PW6B95-D3(BJ)//ωB97X-D3(BJ) gives the encounter complex in the gas-phase protolytic reaction of AlH(CH3)2 with CH3OH yielding AlH(CH3O)(CH3) and CH4 (total electron spin 0) (remark: not checked against measurements) an enthalpy minus the summed enthalpies of the isolated reactants, all at 298 K of -80.3 kJ mol⁻¹. PBE0-D3(BJ)//ωB97X-D3(BJ) predicts that the TiI4·CH3CH(CH3)OH adduct preceding gas-phase protolysis to Ti(CH3CH(CH3)O)I3 and HI (total electron spin 0) (remark: not checked against measurements) has an enthalpy minus the summed enthalpies of the isolated reactants, all at 298 K of -49.9 kJ mol⁻¹. PW6B95-D3(BJ)//ωB97X-D3(BJ) gives the reactant complex of the gas-phase reaction Si(CH3)3(NHSi(CH3)3) + Si(OH)3(Si(OH)3) → Si(CH3)3(Si(OH)3) + Si(CH3)3(NHSi(OH)3) (singlet; second reactant: a molecular model of an oxygen vacancy, which is an Si-Si bond; surface modeled: silica) (remark: not checked against measurements) an enthalpy minus the summed enthalpies of the isolated reactants, all at 298 K of -43.1 kJ mol⁻¹. r²SCAN-D4//ωB97X-D3(BJ) gives the exit-channel complex of the gas-phase MoO2Br2 + Si(NH2)3 → MoO2Br + SiBr(NH2)3 reaction (doublet; second reactant: a molecular model of a K centre, which is a threefold Si with an unpaired electron; surface modeled: silicon nitride) (remark: not checked against measurements) an enthalpy minus the summed enthalpies of the isolated reactants, all at 298 K of -192.2 kJ mol⁻¹. PBE0-D3(BJ)//ωB97X-D3(BJ) predicts that the reactant complex of the gas-phase reaction HfCpCl3 + Si(OH)(OSiH3)3 → HfCp(OH)Cl2 + SiCl(OSiH3)3 (singlet; second reactant: a molecular model of a lone silanol; surface modeled: silica) (remark: not checked against measurements) has an enthalpy minus the summed enthalpies of the isolated reactants, all at 298 K of -58.7 kJ mol⁻¹. r²SCAN-D4//ωB97X-D3(BJ) gives the prereactive complex in the gas-phase abstraction reaction of BBr3 with SiCl3 forming BBr2 and SiBrCl3 (total electron spin 1/2) (remark: not checked against measurements) an enthalpy minus the summed enthalpies of the isolated reactants, all at 298 K of -43.7 kJ mol⁻¹. PBE0-D3(BJ)//ωB97X-D3(BJ) predicts that the reactant complex of the gas-phase reaction HfI4 + Si(CH3)(OSiH3)3 → Hf(CH3)I3 + SiI(OSiH3)3 (singlet; second reactant: a molecular model of a methyl; surface modeled: a low-k organosilicate) (remark: not checked against measurements) has an enthalpy minus the summed enthalpies of the isolated reactants, all at 298 K of -32.8 kJ mol⁻¹. PBE0-D3(BJ)//ωB97X-D3(BJ) predicts that the product adduct in the gas-phase ligand-exchange reaction of SiF4 with AlH3 to give SiHF3 and AlH2F (total electron spin 0) (remark: not checked against measurements) has an enthalpy minus the summed enthalpies of the isolated reactants, all at 298 K of -79.7 kJ mol⁻¹.